Calculated properties

| crystal | symmetry | case | functional | remark | calculated electronic band gap [eV] | lab value |
|---|---|---|---|---|---|---|
| willemite-II trisilicon tetranitride | - | -0.5% (111) biaxial strain | SCAN | - | 4.7 | unstrained Si3N4 (amorphous): band gap 5.0 eV (stoichiometric) |
| rhombohedral ordered In0.25Ga0.75P | R3m | - | LDA | - | 0.9 | - |
| orthorhombic LiAuS2 | Pnnm | - | LDA | - | 0.7 | - |
| trigonal BaSr2Hf3O9 | P-3m1 | - | HSE06 | - | 5.2 | - |
| BeBr2 | P3121 | - | GW (G0W0@PBE) | - | 7.4 | - |
| InSe | F-43m | - | r²SCAN | - | 0.0 | InSe (layered): band gap 1.29 eV (indirect) |
| orthorhombic ZrTaGe2 | Pmm2 | ε_[010] = -0.8%, uniaxial | WC | - | 0.0 | - |
| orthorhombic ordered Sn0.5Ge0.5Se0.5Te0.5 | Pmm2 | +0.75% (001) biaxial strain | HSE06 | doubtful: the step to a band edge, which was taken from another method's bands, may not hold here | 0.0 | - |
| monoclinic Zn3In2GeO8 | Cm | - | HSE06@PBE | - | 2.6 | - |
| monoclinic ordered GeS0.25Se0.5Te0.25 | Pm | ε_[100] = -1.5%, uniaxial | PBE0@PBE | - | 1.7 | - |
| hexagonal Pd2RuNiGe2 | P-6m2 | at a pressure of 7.5 GPa | RPBE | - | 0.0 | - |
| rhombohedral perovskite potassium metaniobate | - | - | MS2 | - | 2.7 | - |